DFT results

formula	case	theory	remark	¹⁷O quadrupole coupling constant [MHz]	net unpaired spin inside the atomic Voronoi polyhedron [electrons]
baddeleyite-type HfO2	nitrogen dopant on an oxygen site adjacent to a nitrogen dopant on an oxygen site, charge -1, spin 1/2, on the O site with 4 Hf at a mean 2.20 Å and the O site with 4 Hf at a mean 2.20 Å, about Ci symmetry, nucleus: O with 3 Hf at 2.04 to 2.15 Å, 2.97 Å from the atom with the most spin, mean of 2 alike	r2SCAN on HSE06 geometries	this charge is never the stable one	-0.60	0.015
α-quartz SiO2	niobium dopant on a silicon site, charge 0, spin 1/2, about C2 symmetry, nucleus: O with 1 Si at 1.61 Å and 1 Nb at 1.89 Å, 1.89 Å from the atom with the most spin, mean of 2 alike	r2SCAN on HSE06 geometries	-	-2.89	0.058